Calculated properties

N on Ge's site next to Sb on Ge's site in diamond-cubic Ge in Fd-3m (at the measured lattice, charge 0, atom: Sb with 3 Ge at 2.61 to 2.62 Å and 1 N at 3.13 Å, part of the defect) was studied in r2SCAN ΔSCF (remark: such values missed their lab check, which had only other elements; one k-point can split like atoms by about 0.3 eV), where its Sb 3d core-level binding energy shift relative to substitutional Sb on the Ge site in charge state +1 equals -1.00 eV, its Sb 3d BE shift due to initial-state effects, relative to the Sb-on-Ge defect at q = +1 equals -1.03 eV and its final-state component of the Sb 3d CLS (vs. Sb_Ge with q = +1) equals 0.03 eV.